{"formula": "the reaction CHOH* → HCO* + H* on Ni/Si-terminated NiSi(111)", "xc": "RPBE//rev-vdW-DF2", "remark": "not checked against measurements", "reaction energy (each species adsorbed separately) [eV]": -1.22}
{"formula": "S substituting for Mo at the coincidence interface of tetragonal MoSi2(110) with Ti-terminated TiN(111)", "case": "one solute atom per 0.71 nm², matched at 4:9 surface cells, rotated by 0.1°, TiN strained by 0.9% and 0.6%", "xc": "PBEsol", "remark": "the same calculation in r2SCAN missed its lab check; an idealized interface, with no sites tried inside the TiN; the conductor would break within itself first", "Rice-Wang change in the work of separation per solute atom (negative if embrittling) (solute on the MoSi2 fracture surface) [eV]": -2.05}
{"formula": "wurtzite-structured GaN(0001) thin film with zirconium (0001) top and bottom electrodes shorted together", "case": "8 cation planes thick, hcp Zr strained to fit the film, single domain, at the interface that the polarization points away from", "xc": "r2SCAN+rVV10", "remark": "not checked against measurements; an electrode reconstructed; an interface reacted", "areal density of contacts from the film's N to the electrode's Zr [per nm²]": 68.5, "shortest length of contacts from the film's N to the electrode's Zr [Å]": 2.23, "mean length of contacts from the film's N to the electrode's Zr [Å]": 2.25, "areal density of contacts from the film's Ga to the electrode's Zr [per nm²]": 34.2, "shortest length of contacts from the film's Ga to the electrode's Zr [Å]": 2.84, "mean length of contacts from the film's Ga to the electrode's Zr [Å]": 2.85}
{"formula": "gas-phase oxidative addition Ir(acac)(cod) + HCl → IrH(acac)(cod)Cl", "case": "acac: acetylacetonate, cod: 1,5-cyclooctadiene", "xc": "transition-state theory with Eckart tunneling on ωB97M-V//ωB97X-D3(BJ)", "remark": "this method missed its lab check on rates; may be far slower at low pressure", "log10 of the reaction probability per collision (100 °C, high-pressure limit)": -9.4, "log10 of the reaction probability per collision (200 °C, high-pressure limit)": -8.4, "log10 of the reaction probability per collision (300 °C, high-pressure limit)": -7.6, "log10 of the reaction probability per collision (400 °C, high-pressure limit)": -7.1}
{"formula": "thermal ALD of RhAl on Al/Rh-terminated RhAl(110) from [RhCl(PF3)2]2, then Al(N(CH3)2)3, then H2", "case": "doses: 10 Pa for 2 s then 100 Pa for 10 s then 100 Pa for 10 s, with 5 s purges", "xc": "a mean-field microkinetic model on rev-vdW-DF2 (worse than guessing on published processes)", "remark": "this model missed its lab check; growth from the precursor alone may be false; no growth of RhAl, with solid AlN favoured; that may be false, as this functional puts deposition too far uphill; not yet steady", "net Al growth per cycle (100 °C) [atoms/nm²]": 0.045, "net Rh growth per cycle (100 °C) [atoms/nm²]": 0.045}
{"formula": "W(CO)6 adsorbed on the hydroxylated (0001) surface of α-Al2O3, with 15.3 bridging OH groups per nm²", "case": "intact molecule, surface coverage 0.73 nm^-2", "xc": "HSE06-D3//r2SCAN+rVV10", "remark": "not checked against measurements", "adsorption energy (negative if bound) [eV]": -0.57}
{"formula": "amorphous InGaZnO4 with a low mass density of 4.75 g cm⁻³", "case": "O atom (bonded to 2 In and 1 Zn; 3.63 Å from the defect) at an O vacancy holding two H (charge +2; as one H on metal and a hydroxyl; the missing O was bonded to 1 In and 3 Zn; nearest metals Zn at 1.9 Å, In at 1.9 Å, Zn at 2.0 Å, Zn at 3.1 Å and Zn at 3.2 Å)", "xc": "HSE06 on r2SCAN geometries", "remark": "such values missed their lab check; a learned potential made the glass; the sign means little, as η is near 1", "quadrupole coupling C_Q of ¹⁷O [MHz]": 3.73}
{"formula": "In in place of Hf at the 180° domain wall on (010) in polar orthorhombic (Pca21) Hf0.5Zr0.5O2", "case": "with the tetragonal pattern reversed and the polar layers in register, which is locally Pbca, cations ordered in planes that alternate along c, charge -1, defect at (0, 0, 0) of the non-polar parent's cell, one defect per 53 Å² of wall", "xc": "r2SCAN+rVV10", "shortest bond of In (at its best place at the wall) [Å]": 2.09, "Bader charge of In (at its best place at the wall) [e]": 2.03, "shortest bond of In (in its preferred domain) [Å]": 2.09, "Bader charge of In (in its preferred domain) [e]": 2.03}
{"formula": "bare AlN(10-10)", "case": "band of the antisymmetric C-H stretch of CH3 bonded to Al and Si (one mode per cell) at the reacting site after the step SiMe3(NMe2) → SiMe3* + NMe2*, cell area 0.9 nm²", "xc": "PBEsol", "remark": "the product may have lower forms", "harmonic wavenumber [cm-1]": 2926}
{"formula": "amorphous InGaZnO_x (In/Ga/Zn molar ratio 2/1/1)", "case": "O vacancy (charge +1; the missing O was bonded to 1 In, 1 Ga and 1 Zn; nearest metals Ga at 1.6 Å, In at 2.3 Å, Zn at 2.6 Å, Ga at 3.4 Å and Zn at 3.5 Å)", "xc": "LAK on r2SCAN geometries", "remark": "not checked against measurements; a learned potential made the glass; this form is never the stable one in HSE06", "standard deviation of the whole ESR pattern from In, Ga and H hyperfine splittings [mT]": 78.9, "standard deviation of the whole ESR pattern from In, Ga and H hyperfine splittings (without the nucleus that adds most) [mT]": 18.4, "participation ratio of the spin (as a share of a cell of about 170 atoms)": 0.037}
{"formula": "the gas-phase reaction Ni(CO)3(SMe2) → Ni(CO)3 + Me2S", "xc": "r2SCAN-D4//PBE0-D3(BJ)", "remark": "this method missed its lab check", "bond dissociation enthalpy at 298 K [kJ/mol]": 99.4}
{"formula": "elementary step CH2NCH* + * → CH2N* + CH* on tetragonal MoSi2(112) with Si termination", "xc": "RPBE//rev-vdW-DF2", "remark": "the surface itself rearranges", "activation barrier from the adsorbed reactant [eV]": 1.51}